DFT results

Crystal & Space group & System & Method & Remark & Theoretical E$_g$ [eV] \\
\hline
monoclinic C$_2$H$_8$CdN$_2$O$_4$Te$_2$ & P2$_1$/c & at 8 gigapascals & HSE06 & - & 3.0 \\
BaPbUCoO6 & I-4m2 & - & HSE06 & doubtful: the run may have ended in a false, metastable or unconverged electronic or spin state & 3.3 \\
orthorhombic H$_4$NiO$_2$I$_2$ & Pmna & at 2.5 gigapascals & LDA+U & - & 0.8 \\
tetragonal InAu$_2$Zr$_3$ & P4/mmm & - & LDA+SOC & - & 0.0 \\